Computed values

| crystal | case | theory | remark | Bader charge of the reacting Si atom at the transition state [e] | Bader charge of the reacting O atom at the transition state [e] |
|---|---|---|---|---|---|
| OH-terminated SiO<sub>2</sub>(101) (α-cristobalite, single silanols, 4.9 OH nm⁻²) | etch step (*O)SiF3 + H2(g) → *OH + SiHF3(g) (H2 breaking the last Si-O back bond; once the site has reacted with 2 HF), 1.63 nm² surface cell | r2SCAN+rVV10 | charges from the smooth valence density | 3.25 | -1.51 |